Computed values

InGa₅Se₃S₃, freestanding sheet; RPBE; energy of mixing from In2SeS and Ga2SeS as such sheets: 9.000 meV/atom
In2Ga4Se3S3, sheet; HSE06 (remark: doubtful: it includes the strain energy of another functional's geometry); energy of mixing from In2SeS and Ga2SeS as such sheets: 13.40 meV/atom